Computed values

transition-state theory on HSE06-D3(BJ)//r2SCAN+rVV10 run on methylated amorphous SiO2 with 2.8 × 10¹⁴ Si-CH3/cm² and 1.4 × 10¹⁴ OH/cm² (SiOCH model), reaction O-[C4H12NSi]* + CoCp2 → O-Co(C5H5)* + [C4H12NSi]C5H5 (CoCp2 = bis(cyclopentadienyl)cobalt) at a full inhibitor layer of bis(dimethylamino)dimethylsilane (bound by SiMe2(NMe2)2 + H* → SiC4H12N* + C2H7N; 0.7 per nm²), supercell area 1.45 nm², p_gas = 10 Pa (remark: not checked against measurements; from a constrained structure, not a true saddle; its electronic state is in doubt; one patch of a glass that a learned potential made; the slab may have a lower form; with estimated vibrations) finished: log10 of the first-order rate constant for reaction of the adsorbed species, in s⁻¹, at 250 °C = -31.4
r2SCAN+rVV10 run on periodically repeated stack of (001)-oriented TiO2 and SnO2 layers on a common anatase lattice, layers alternately 1 and 1 cation planes thick, unstressed cell, SG I-4m2 (remark: not checked against measurements) finished: ECoN(Ti) = 6, largest deviation of Ti from its ideal lattice site = 0.00 angstrom, largest deviation of O from its ideal lattice site = 0.13 angstrom
r2SCAN+rVV10 run on vacuum-separated ZrO2 (101) slab containing 4 cation planes and constructed from the non-centrosymmetric orthorhombic structure (space group Pca2_1), polar axis [001], positive face: F⁻ added, negative face: O → F, 1 each per 37 Å² (remark: not checked against measurements) finished: average bond length in cation layer 1 from the positive polar surface = 2.062 angstrom, average bond length in cation layer 2 from the positive polar surface = 2.153 angstrom, average bond length in cation layer 3 from the positive polar surface = 2.153 angstrom, average bond length in cation layer 4 from the positive polar surface = 2.058 angstrom
PBEsol run on polar o-Hf0.5Zr0.5O2 co-doped on the cation sublattice with Lu (12.5%) and Ta (12.5%), zero external stress, random alloy modelled by one Hf12Zr12Lu4Ta4O64 SQS (remark: not checked against measurements) finished: cell length a = 5.244 angstrom, cell parameter b = 5.037 angstrom, c-axis lattice constant = 5.063 angstrom
scalar-relativistic r2SCAN run on an isolated pair of neutral Ca and Ti atoms, lowest electronic state found finished: energy separation of the two lowest-lying electronic configurations found at an internuclear distance of 1.8 Å = 0.32 eV, energy separation of the two lowest-lying electronic configurations found at an internuclear distance of 2 Å = 0.67 eV, energy separation of the two lowest-lying electronic configurations found at an internuclear distance of 2.2 Å = 0.48 eV, energy separation of the two lowest-lying electronic configurations found at an internuclear distance of 2.4 Å = 0.39 eV
ωB97M(2) with measured sublimation enthalpies and rev-vdW-DF2's formation energy of the solid run on reaction NbH3Cp2(g) + 4 SiH4(g) → NbSi2(s) + 2 cyclo[CH(SiH3)CHCHCHCH](g) + 13/2 H2(g) (remark: the same calculation in ωB97M-V missed its lab check) finished: enthalpy change of the reaction at 298 K = -0.84 eV
r2SCAN+rVV10 run on periodic (110) heterostructure of alternating SrTiO3 and SrZrO3 perovskite layers, 1:1 cation layers per repeat, no external stress (remark: not checked against measurements) finished: energy of formation from the perovskites, 0.5 SrTiO3 + 0.5 SrZrO3 = 99.4 meV per formula unit
transition-state theory on r2SCAN+rVV10 run on bare Ru(0001), reaction [C4H8O3P]H* + RuO4 → [C4H8O3P]ORuO2(OH)* at a full inhibitor layer of butylphosphonic acid (bound by BuPO3H2 → PC4H10O3* + ½ H2; 5.7 per nm²), 1.57 nm² cell, gas at 10 Pa (remark: not checked against measurements; each molecule is taken to wait as the bound ion; the adsorbed precursor is ionized, so this holds only at about one per cell; the reference layer relaxed to a lower form; with estimated vibrations) finished: Arrhenius activation energy of the surface reaction starting from the adsorbed state at 250 °C = 1.30 eV, log10(A / s⁻¹) for the reaction from the adsorbed state at 250 °C = 11.4, log10 of the first-order rate constant for reaction of the adsorbed species, in s⁻¹, at 250 °C = -1.2
r2SCAN+rVV10 run on hydroxylated monoclinic HfO2(-111) surface with terminal and bridging OH densities of 2.3 and 2.3 nm⁻², respectively, reaction O-HfBr3* + H2O → O-HfBr2(OH)* + HBr (co-reactant's ligand exchange; following O-H* + HfBr4 → O-HfBr3* + HBr; the grafted Hf is bonded to two O and one OH of the surface), surface supercell of 1.31 nm² (remark: other bonds change too) finished: formed Hf-O bond length in the final state (FS) = 1.91 angstrom
HSE06-D3(BJ)//r2SCAN+rVV10 run on amorphous Al2O3 with 7.2 F per nm², etch step HCl(g) → Cl (on 1 Al) + H (on 1 O) (HCl splitting its H-Cl bond, starting over Al and O), 1.11 nm² cell (remark: a surface atom is also pulled from its site; one patch of a glass that a learned potential made; the product has a lower form; the surface is metastable, as it has a lower form) finished: computed band gap of the thin slab with adsorbed products, including surface states = 5.51 eV
rev-vdW-DF2 run on Si(001)-(2×1):H surface, band of the twist of GeH2 bonded to two Si (mixed with the wag of GeH2 bonded to two Si; one mode per cell) at the reacting site before the step H* + H* → H2(g) (with both atoms from the first of two neighbouring top atoms that aren't dimerised (SiH-H and GeH-H); each site atom also has an outer H), simulation cell of 2.4 nm² finished: harmonic frequency ω = 549 cm^-1
PBE0-D3(BJ)/SMD//B3LYP-D4 run on HCl-mediated Si–N bond cleavage in the Si(NHSiH3)3-NH2 cluster model of SiN_x in water, associative mechanism, 3 additional explicit waters, preformed etchant complex at 1 mol/L (remark: this method missed its lab check) finished: ΔG of the reactant complex vs. separated reactants (25 °C) = -37.2 kJ/mol, relative Gibbs energy of TS1 (Si-Cl formation, 25 °C, separated reactants taken as zero) = 16.7 kJ/mol, ΔGIM relative to the sum of the isolated reactants (adduct intermediate, T = 25 °C) = 1.5 kJ/mol, ΔG‡(TS2) with respect to the separated reactants for Si–N bond scission at 25 °C = 27.6 kJ/mol, relative free energy of the product complex (PC) at 25 °C, with the sum of the isolated reactants set to zero = -1.0 kJ/mol
LAK on r2SCAN geometries run on amorphous InGaZnO4 (cooled at 3 K/ps), Ga atom (bonded to 4 O; 3.76 Å from the defect) at an O vacancy (charge 0; the missing O was bonded to 1 In and 2 Ga; nearest metals Ga at 1.7 Å, In at 1.9 Å, Ga at 2.4 Å, In at 3.3 Å and Ga at 3.4 Å) (remark: such values missed their lab check; a learned potential made the glass) finished: ⁷¹Ga C_Q = -19.4 MHz
rev-vdW-DF2//r2SCAN+rVV10 run on hydroxylated rutile SnO2(110) at terminal and bridging OH coverages of 4.7 and 4.7 per nm², reaction O-H* + SnI4 → O-SnI3* + HI (first ligand exchange), surface supercell of 1.29 nm² (remark: not checked against measurements; sensitive to the slab's thickness) finished: precursor-state adsorption energy before reaction (negative = bound) = -0.54 eV
ωB97M-V//r2SCAN+rVV10 run on octafluorocyclobutane adsorbed on Si0.5Ge0.5(100)-(2×1), with one Cl on each dimer atom, not dissociated, surface concentration 0.82E14 cm-2 (remark: not checked against measurements; one random arrangement of the alloy) finished: energy of adsorption, negative when adsorption is favorable = -0.26 eV
r2SCAN run on substitutional nitrogen impurity (N_O) in an amorphous oxide of In and Zn in the atomic ratio 1:1, O position, pre-defect bond distances (Å): 1.96 (Zn), 2.09 (In), 2.14 (In), 2.22 (Zn) (remark: a learned potential made the glass; not checked against measurements, and a related check on crystals missed; a single hole may be bound too weakly; one site in one model; includes a lasting rearrangement of the glass) finished: charge-state transition level (+/0) under the CBM = 0.21 eV, charge-state transition level (+/0) referenced to the VBM = 0.78 eV
ωB97X-D3(BJ) run on gas-phase reaction MoOF4 + Si(OH)(OSiH3)3 → MoO(OSi(OSiH3)3)F3 + HF, second reactant: a molecular model of a lone silanol; surface modeled: silica (remark: the new group bends back onto the metal, which a surface may not allow) finished: new Mo–O bond length in the first product = 1.84 angstrom, Mayer bond index for the Mo-O bond formed in the first product = 0.98, charge on Mo in the first product from Hirshfeld population analysis = 1.07 e
PBE0-D3(BJ)//ωB97X-D3(BJ) run on the gas-phase dissociative ionization e⁻ + Si(NEt2)(OMe)3 → Si(OMe)3 + NEt2⁺ (rearranged) + 2 e⁻ (remark: not checked against measurements) finished: thermodynamic threshold (T = 0 K) = 9.29 eV
PBEsol run on Sn-doped monoclinic Hf0.5Zr0.5O2 (P21/c) with 6.25% of cation sites substituted, 0% biaxial strain relative to the polar phase's (001) plane, lowest-energy orientation for this phase, one Hf15Zr15Sn2O64 SQS cell (remark: not checked against measurements) finished: shortest lattice parameter of the pseudocubic cell = 5.033 angstrom, bpc (apc ≤ bpc ≤ cpc) = 5.248 angstrom, long-axis lattice parameter of the pseudocubic cell = 5.270 angstrom
transition-state theory on RPBE with r2SCAN+rVV10's prefactor run on single Ir adatom at an A-type step on Ir(111) with In in every other edge site (remark: the same calculation in r2SCAN+rVV10 missed its lab check on barriers; the adatom is metastable, as it's lower once it enters or rearranges the surface; the added element's arrangement is assumed) finished: rate constant k(25 °C) per path for terrace hops = 84000 s⁻¹, rate constant k(100 °C) per path for terrace hops = 2.7e+06 s⁻¹, rate constant k(250 °C) per path for terrace hops = 1.4e+08 s⁻¹, rate constant k(400 °C) per path for terrace hops = 1.2e+09 s⁻¹
HSE06 + Boltzmann transport with a constant relaxation time run on cubic intermetallic ZrCu2Zn (Fm-3m), r2SCAN-optimized geometry (remark: the same calculation in r2SCAN missed its lab check on Hall coefficients for a constant mean free path) finished: low-field Hall coefficient R0 at T = 295 K = 1.36 ×10⁻¹⁰ m³/C
a collision-limit estimate on ωB97M-V//PBE0-D3(BJ) run on gas-phase reaction SiMe3Cl → SiMe2Cl + Me (remark: not checked against measurements) finished: upper limit of log10 k∞ (k∞ in s⁻¹) at 200 °C = -24.8, upper limit of log10 k∞ (k∞ in s⁻¹) at 300 °C = -17.2, upper limit of log10 k∞ (k∞ in s⁻¹) at 400 °C = -11.8
ωB97M-V/SMD//B3LYP-D4 with no outer waters run on dication [Fe(NO3)(H2O)5]²⁺ in water, pentagonal bipyramidal, sextet, ligand bound by 2 O; ligand, in any protonation state: nitrate finished: IAO net charge q(Fe) = 1.95 e, intrinsic atomic orbital (IAO) charge of the NO3 ligand = -0.68 e, average net charge per water ligand from IAO population analysis = 0.15 e, maximum hydrogen IAO charge = 0.457 e, Fe spin population = 4.36
RPBE//rev-vdW-DF2 run on AlF* + H* → Al* + HF* on the Mo(111) surface finished: reaction barrier referenced to the separately adsorbed reactants = 1.96 eV